Calculations on a Si dangling bond (backed by one Ge, one O and one Si) near the interface of HfO2/SiO2 on Si0.75Ge0.25(001) strained to Si (0.6 Å into the Si0.75Ge0.25 from interface 1, the upper (001) face of Si0.75Ge0.25 against SiO2, total charge 0, reaction: Si• + H2S → Si-SH + H) with LC-ωPBE (remark: one path at one site in one model; the released atom ends up bonded, not free; an end point may not be fully relaxed; the path dips below its end; not checked against measurements) yield a FS energy referenced to the separated reactants, neutral dangling bond and gas-phase H₂S of 1.12 eV.